First-principles data

Calculations on the reaction Ru(CH2CHCHCH2)(PhEt)* + O* → Ru(CH2CHCHCH2)* + cyclo[C(CH2CH3)(O)CHCHCHCHCH]* on Ru(0001) (PhEt: ethylbenzene) with optB88-vdW//rev-vdW-DF2 (remark: the same calculation in rev-vdW-DF2 missed its lab check; the path may rise further; only an estimate, as no saddle converged) yield an E<sub>TS</sub> − E<sub>IS</sub>, with the reactants adsorbed separately as the initial state of 1.69 eV.